Calculated properties

rhombohedral InAl3P3Sb(11-20) surface (space group R3m), slab thickness = 8.1 Å by HSEsol → EA 4.01 eV
monoclinic AgSbTe2 (silver antimony ditelluride) (space group C2/m), (010)-oriented surface, slab thickness = 4.3 Å by GAM → EA 3.53 eV
tetragonal Cs2Rb2OAt2(100) surface (space group I4/mmm), slab thickness = 8.5 Å by HSE06 → EA 1.86 eV
monoclinic ScBi2S4Cl(010) surface (space group C2/m), slab thickness = 9.8 Å by PBEsol → EA 4.73 eV
rhombohedral La2GeI2 (space group R-3m), sheet, N = 3 layers by r2SCAN+D3(BJ)-ATM → EA 4.42 eV
monoclinic Bi2Te2Se(010) surface (space group P21/m), slab thickness = 10.8 Å by HSE06 (remark: doubtful: the cell's symmetry or starting geometry may have kept it from a lower structure) → EA 4.76 eV
monoclinic ZrPtSe4 (space group C2/m), sheet, N = 2 layers by LDA → EA 4.99 eV
trigonal InAl3As2Sb2(11-20) surface (space group P3m1), slab thickness = 10.6 Å by PBEsol → EA 4.00 eV
trigonal Ca2Au2PSb(11-20) surface (space group P3m1), slab thickness = 8.9 Å by vdW-DF3-opt2 → EA 3.55 eV
monoclinic HgSbTeI(010) surface (space group Cm), slab thickness = 6.4 Å by HSE06 → EA 3.88 eV
rhombohedral Pb4S2SeTe(10-10) surface (space group R-3m), slab thickness = 6.2 Å by HSE12 → EA 4.00 eV
monoclinic MgCd3HgTe5(010) surface (space group Cm), slab thickness = 6.9 Å by r²SCAN → EA 3.64 eV